First-principles data

According to HSE06, Fe on Ga's site next to S on O's site in beta-Ga2O3 (space group C2/m) (charge 0, spin 5/2, on the O site with 3 Ga at a mean 1.91 Å and the Ga site with 6 O at a mean 2.00 Å, about C1 symmetry, nucleus: O with 2 Ga at 1.83 to 1.93 Å and 1 Fe at 1.97 Å, 1.97 Å from the atom with the most spin) has an oxygen-17 hyperfine interaction tensor eigenvalue closest to zero of -11.0 MHz, a ¹⁷O A-tensor eigenvalue of intermediate magnitude of -13.6 MHz, a largest-magnitude principal value of the ¹⁷O hyperfine tensor of -20.5 MHz and a core contribution to the ¹⁷O Fermi contact term of 3.54 MHz.
At the HSE06 level, Mg_Al-Zn_Al in α-alumina (charge 0, spin 1, about C1 symmetry, nucleus: O with 2 Al at 1.84 to 1.94 Å, 1 Zn at 1.93 Å and 1 Mg at 2.06 Å, 2.92 Å from the atom with the most spin) shows an oxygen-17 hyperfine interaction tensor eigenvalue closest to zero of 14.3 MHz, a ¹⁷O A-tensor eigenvalue of intermediate magnitude of 15.1 MHz, a largest-magnitude principal value of the ¹⁷O hyperfine tensor of -70.9 MHz and a core contribution to the ¹⁷O Fermi contact term of 24.2 MHz.
At the HSE06 level, Nb_Zr-Sc_Zr in monoclinic zirconia (charge +1, spin 1/2, about C1 symmetry, nucleus: O with 3 Zr at 2.04 to 2.18 Å, 2.87 Å from the atom with the most spin) (remark: a lower, rearranged state exists) shows an oxygen-17 hyperfine interaction tensor eigenvalue closest to zero of 0.48 MHz, a ¹⁷O A-tensor eigenvalue of intermediate magnitude of 0.86 MHz, a largest-magnitude principal value of the ¹⁷O hyperfine tensor of -16.4 MHz and a core contribution to the ¹⁷O Fermi contact term of 4.74 MHz.
According to HSE06, Br_O in m-hafnium oxide (charge +2, spin 1/2, on the O site with 3 Hf at a mean 2.08 Å, about C1 symmetry, nucleus: O with 4 Hf at 2.17 to 2.28 Å, 4.89 Å from the atom with the most spin) (remark: this charge is never the stable one) has an oxygen-17 hyperfine interaction tensor eigenvalue closest to zero of -2.94 MHz, a ¹⁷O A-tensor eigenvalue of intermediate magnitude of -2.98 MHz, a largest-magnitude principal value of the ¹⁷O hyperfine tensor of -15.6 MHz and a core contribution to the ¹⁷O Fermi contact term of 3.45 MHz.
At the HSE06 level, B on Si's site next to F on O's site in HfSiO4 (space group I41/amd) (charge -1, spin 1/2, about Cs symmetry, nucleus: O with 1 Si at 1.65 Å and 2 Hf at 2.10 to 2.11 Å, 2.66 Å from the atom with the most spin) (remark: this charge is never the stable one) shows an oxygen-17 hyperfine interaction tensor eigenvalue closest to zero of -57.4 MHz, a ¹⁷O A-tensor eigenvalue of intermediate magnitude of -57.7 MHz, a largest-magnitude principal value of the ¹⁷O hyperfine tensor of -79.1 MHz and a core contribution to the ¹⁷O Fermi contact term of 4.50 MHz.
At the HSE06 level, Al on Ge's site next to interstitial H in α-quartz GeO2 (space group P3121) (charge +1, spin 1/2, about C1 symmetry, nucleus: O with 1 Al at 1.69 Å and 1 Ge at 1.73 Å, 2.8 Å from the atom with the most spin) (remark: HSE06, which gave the structure, may spread the hole too far) shows an oxygen-17 hyperfine interaction tensor eigenvalue closest to zero of 5.57 MHz, a ¹⁷O A-tensor eigenvalue of intermediate magnitude of 5.77 MHz, a largest-magnitude principal value of the ¹⁷O hyperfine tensor of -18.6 MHz and a core contribution to the ¹⁷O Fermi contact term of 6.73 MHz.